| compound | space group | system | method | remark | result |
|---|---|---|---|---|---|
| an isolated pair of neutral O and Zr atoms | - | lowest electronic state found, the interaction energy over the bare nuclei's repulsion | scalar-relativistic r2SCAN | not checked against measurements | screening function (0.45 Å apart) 0.0876; screening function (0.5 Å apart) 0.0725; screening function (0.6 Å apart) 0.0499; screening function (0.7 Å apart) 0.0331 |
| chlorinated monoclinic HfO<sub>2</sub>(-111) (2.3 terminal + 6.9 bridging Cl nm⁻²) | - | etch step *HfCl3 + HF(g) → *HfCl3-F + H (on 1 O) (HF splitting its H-F bond), 1.31 nm² cell | r2SCAN+rVV10 | includes the strain of a crowded layer | Bader charge of the reacting O atom at the transition state -1.35 e; Bader charge of the reacting Hf atom at the transition state 2.67 e; Bader charge of the reacting F atom at the transition state -0.73 e; Bader charge of the reacting H atom at the transition state 0.67 e |
| Ru(0001)-(2×2)-O surface (0.25 ML, hcp sites) | - | reaction SiH3(NiPr2) → SiH3* + NiPr2* (dissociative adsorption), 1.01 nm² cell | RPBE//r2SCAN+rVV10 | r2SCAN+rVV10 missed its lab check on barriers; a barrierless path may exist; other bonds change too | reverse barrier 0.32 eV |
| one K atom on free-standing monolayer 1H-TaS2 with one S vacancy in the upper face | - | where it lands from above | rev-vdW-DF2 | - | Bader charge of K 0.88 e; Hirshfeld moment of K 0.00 μB; net spin moment 0 μB; shortest K-Ta distance 3.93 Å |
| gas-phase dissociation Hf(NMe2)(OEt) → Hf(OEt) + NMe2 | - | - | ωB97M-V//ωB97X-D3(BJ) | not checked against measurements | bond dissociation energy at 0 K 3.82 eV |
| β-Si<sub>3</sub>N<sub>4</sub>(0001) with 6.0 NH<sub>2</sub>/nm² and 6.0 NH/nm² | - | gain peak (mostly the N-H stretch of hydrogen-bonded NH2 bonded to Mo and Si) in the infrared difference spectrum (after less before, reacting groups only, field normal to the surface, 20 cm-1 line width) of the step Mo(CO)6 → Mo(CO)5* + CO, 1.5 nm² cell | r2SCAN+rVV10 | such values missed their lab check in r2SCAN+rVV10; the product may have lower forms | harmonic wavenumber 3323 cm-1 |
| formation of C* and H* from surface-bound CH on the (110) facet of Mo with preadsorbed O at an areal density of 10.7 nm⁻² | - | 1.12 nm² cell | RPBE//rev-vdW-DF2 | not checked against measurements; the layer rearranges into a lower form than its reference; the layer has a lower arrangement that the search missed | reaction energy (each species adsorbed separately) 0.08 eV |
| an isolated pair of neutral Ag and Au atoms | - | lowest electronic state found, the interaction energy over the bare nuclei's repulsion | scalar-relativistic r2SCAN | not checked against measurements | screening function (0.9 Å apart) 0.00782; screening function (1 Å apart) 0.00551; screening function (1.1 Å apart) 0.00391; screening function (1.2 Å apart) 0.00277; screening function (1.3 Å apart) 0.00194; screening function (1.4 Å apart) 0.00135 |
| gaseous PbF3 | - | name: lead trifluoride | binary-encounter-Bethe (BEB) theory on Hartree-Fock orbitals with an ωB97M-V threshold | not checked against measurements; too low, as an outer core shell is left out | total electron-impact ionization cross section at 12 eV 0.00529 Å²; total electron-impact ionization cross section at 15 eV 0.117 Å²; total electron-impact ionization cross section at 20 eV 0.823 Å²; total electron-impact ionization cross section at 30 eV 2.70 Å²; total electron-impact ionization cross section at 50 eV 4.66 Å²; total electron-impact ionization cross section at 70 eV 5.47 Å² |
| amorphous mixed oxide of indium, gallium and zinc in the atomic proportions 4:2:3 | - | Zn atom (bonded to 4 O; 3.49 Å from the defect) at an O vacancy holding one H (charge +1; as H on metal; the missing O was bonded to 1 In, 1 Ga and 2 Zn; nearest metals Ga at 1.7 Å, Zn at 2.1 Å, In at 2.5 Å, Zn at 2.8 Å and Zn at 3.5 Å) | HSE06 on r2SCAN geometries | such values missed their lab check; a learned potential made the glass | quadrupole coupling C_Q of ⁶⁷Zn 5.1 MHz |
| cubic copper (Cu) | Fm-3m | Ga substituting for Cu at the unstable stacking fault for 1/6[11-2] slip on (111) | r²SCAN | - | Bader charge of Ga (on the site nearest the fault plane) 0.26 e; distance from Ga to its nearest atom (on the site nearest the fault plane) 2.49 Å; Bader charge of Ga (far from the fault) 0.27 e; distance from Ga to its nearest atom (far from the fault) 2.545 Å; relaxation volume (far from the fault) 2.8 Å³ |
| amorphous oxide of In and Ga in the atomic ratio 2:1 | - | In atom (bonded to 5 O; 3.14 Å from the defect) at an O vacancy holding one H (charge +1; as H on metal; the missing O was bonded to 2 In and 1 Ga; nearest metals In at 1.9 Å, In at 2.1 Å, Ga at 2.6 Å, Ga at 3.1 Å and Ga at 3.3 Å) | HSE06 on r2SCAN geometries | such values missed their lab check, which had only other elements; a learned potential made the glass | quadrupole coupling C_Q of ¹¹⁵In 326 MHz |
| cod adlayer on Ir(211) | - | 1.09 nm² cell, cod: 1,5-cyclooctadiene | rev-vdW-DF2 | not checked against measurements | mean adsorption energy per adsorbate (negative if bound) (0.9 per nm²) -3.26 eV; mean adsorption energy per adsorbate (negative if bound) (1.8 per nm²) -2.99 eV; mean adsorption energy per adsorbate (negative if bound) (2.7 per nm²) -2.42 eV |
| amorphous InGaZnO4 | - | O atom (neighbours Ga at 1.92 Å (which has 4 O), Zn at 1.98 Å (5 O), In at 2.23 Å (5 O), In at 2.35 Å (5 O); 2.49 Å from the defect) at interstitial H (charge -1; as H on metal; nearest metals In at 1.9 Å, Ga at 2.0 Å, Zn at 2.6 Å, Ga at 3.1 Å and Zn at 3.4 Å) | LAK ΔSCF on r2SCAN geometries | not checked against measurements; a learned potential made the glass; usually not the lowest form at this charge; without the cell's charged background, about 0.2 eV higher per unit of positive charge | core-level O 1s binding-energy shift (relative to its element's mean in the defect-free film) -0.46 eV |
| gaseous SeH(SiH3) | - | name: hydrido(silyl)selenium | ωB97M-V//ωB97X-D3(BJ) | the ion is at best metastable | Si 3p share of the extra electron's orbital in the relaxed anion 43 %; Se 4p share of the extra electron's orbital in the relaxed anion 30 %; Si 3s share of the extra electron's orbital in the relaxed anion 14 %; H 1s share of the extra electron's orbital in the relaxed anion 8 %; root-mean-square radius of the extra electron's orbital in the relaxed anion 2.4 Å |
| gas-phase dissociative ionization e⁻ + SiF2(OtBu) → SiF2 + OtBu⁺ (rearranged) + 2 e⁻ | - | - | ωB97M-V//ωB97X-D3(BJ) | not checked against measurements | thermochemical threshold energy at 0 K 8.56 eV |
| 2H-molybdenum disulphide | P6<sub>3</sub>/mmc | P<sub>S</sub>-H<sub>i</sub>, 2H polytype, at the measured lattice, charge 0, C3v symmetry, atom: the defect's P, with 1 H and 3 Mo as neighbours | r²SCAN | - | single-atom (Einstein) wavenumber (stiffest axis, with all other atoms held) 580 cm-1; single-atom (Einstein) wavenumber (middle axis, with all other atoms held) 366 cm-1; single-atom (Einstein) wavenumber (softest axis, with all other atoms held) 364 cm-1 |
| gaseous CCl3O | - | name: trichloromethoxy radical | ωB97M-V without VV10//ωB97X-D3(BJ) | - | dipole moment 0.79 D |
| amorphous mixed oxide of indium, gallium and zinc in the atomic proportions 3:1:2 | - | O atom (bonded to 1 Ga and 3 Zn; to 1 Ga and 2 Zn without the defect; 3.97 Å from the defect) at an O vacancy (charge 0; the missing O was bonded to 1 In and 3 Zn; nearest metals In at 1.7 Å, Zn at 2.0 Å, Zn at 2.3 Å, Zn at 2.5 Å and Zn at 3.4 Å) | LAK on r2SCAN geometries | such values missed their lab check; a learned potential made the glass; it may ionize in a larger cell | quadrupole coupling C_Q of ¹⁷O 4.65 MHz |
| aqueous species Zn(CHO<sub>2</sub>)(H<sub>2</sub>O)<sub>5</sub>⁺ | - | octahedral, singlet, ligand bound by 1 carboxyl O; ligand, in any protonation state: formate | B3LYP-D4/C-PCM with no outer waters | - | O-H bond length of the most positive H 0.971 Å; zero-point energy 381.3 kJ/mol; coordination number of Zn 6 |
| a-In<sub>2</sub>O<sub>3</sub> | - | In atom (bonded to 6 O at 2.14 to 2.32 Å), defect-free, quenched sample 2 | HSE06 on r2SCAN geometries | such values missed their lab check, which had only other elements; a learned potential made the glass; the sign means little, as η is near 1 | quadrupole coupling C_Q of ¹¹⁵In 115 MHz |
| diamond (carbon) | - | Hg<sub>C</sub> defect, net spin 2 μB at charge 0 and 1 μB at charge -1 | HISS | the spin is unsure; such values missed their lab check | relaxation energy (charge 0, from the geometry of charge -1) 0.15 eV; Huang Rhys factor (charge 0, from the geometry of charge -1) 4.6; effective phonon energy (charge 0, along the 0/-1 configuration coordinate) 33 meV; relaxation energy (charge -1, from the geometry of charge 0) 0.15 eV; Huang Rhys factor (charge -1, from the geometry of charge 0) 4.4; effective phonon energy (charge -1, along the 0/-1 configuration coordinate) 35 meV |
| gas-phase dissociation Ga(EtCp)Me2⁻ → Ga(EtCp)Me⁻ (rearranged) + CH3 | - | - | ωB97M-V//ωB97X-D3(BJ) | not checked against measurements | dissociation energy at 0 K 1.58 eV |
| CSL Σ3 asymmetric tilt grain boundary (55-1)/(117), common axis [1-10], in fcc silver | - | - | r²SCAN | not checked against measurements | work of cleaving the perfect crystal on the boundary's planes 2.14 J/m² |
| the reaction CCO* → C2* + O* on Rh(111) | - | - | optB88-vdW//rev-vdW-DF2 | not checked against measurements | reaction energy (each species adsorbed separately) 1.03 eV |
| amorphous oxide of In and Ga in the atomic ratio 3:1 | - | O atom (bonded to 1 In and 2 Ga; 3.04 Å from the defect) at an O vacancy holding two H (charge +2; as one H on metal and a hydroxyl; the missing O was bonded to 1 In and 2 Ga; nearest metals Ga at 1.7 Å, Ga at 2.2 Å, In at 2.4 Å, In at 3.2 Å and Ga at 3.4 Å) | r²SCAN | not checked against measurements; a learned potential made the glass; includes a lasting rearrangement of the glass; without the cell's charged background, about 0.2 eV higher per unit of positive charge; with the core hole its sign may differ | initial-state O 1s binding-energy shift (relative to its element's mean in the defect-free film) 0.33 eV; initial-state O 1s binding-energy shift (relative to the same atom without the defect) 0.46 eV |
| oxygen vacancy (V_O) in amorphous indium gallium zinc oxide with In:Ga:Zn = 2:1:2 | - | 161-atom sample no. 4 | HSE06 + transition-state theory with r2SCAN prefactors | a learned potential made the glass; not checked against measurements; corrected for the glass's own relaxation | log10 of the defect's diffusivity in cm²/s (at 100 °C, Fermi level at the conduction band minimum, with trapping at charge 0) -20.9; log10 of the defect's diffusivity in cm²/s (at 200 °C, Fermi level at the conduction band minimum, with trapping at charge 0) -16.8; log10 of the defect's diffusivity in cm²/s (at 300 °C, Fermi level at the conduction band minimum, with trapping at charge 0) -14.1; log10 of the defect's diffusivity in cm²/s (at 400 °C, Fermi level at the conduction band minimum, with trapping at charge 0) -12.2 |
| m-zirconium dioxide | - | Rh<sub>Zr</sub> defect, net spin 1 μB at charge 0 and 0 μB at charge -1 | HISS + one-dimensional multiphonon theory with HSE06 coupling | the host also self-traps holes; from an extrapolated curve; other routes probably dominate; such values missed their lab check badly, and real capture can be far faster | direct multiphonon capture cross-section at 300 K (hole capture at charge -1) 5.7e-19 cm² |
| Nb on W's site in free-standing monolayer 2H-WS2 | - | - | rev-vdW-DF2 | - | most stable charge with Fermi level in mid gap -1 e |
| SiHCl2 adsorbed on Si-terminated C54-TiSi2(111) precovered with 8.8 Br per nm² | - | 1.36 nm² cell | RPBE//rev-vdW-DF2 | the same calculation in rev-vdW-DF2 missed its lab check on clean surfaces; the surface itself rearranges; the layer rearranges into a higher form than its reference, and a lower one may exist; an adsorbed state may be short-lived; the layer has a lower arrangement that the search missed; the search may have missed a lower arrangement of the layer; may include a further rebuilding of the surface; the layer is metastable | formation energy (against HCl(g), SiH4(g) and H2(g)) -0.04 eV; change in adsorption energy from the clean surface (positive if weaker) 1.34 eV |
| the gas-phase dissociation LuI2 → LuI + I | - | - | r2SCAN-D4//ωB97X-D3(BJ) | not checked against measurements | bond dissociation energy at 0 K 3.47 eV |
| gaseous Mo(acac)3 | - | acac: acetylacetonate | PBE0-D3(BJ) | - | energy of the broken-symmetry doublet relative to the quartet 58.0 kJ/mol |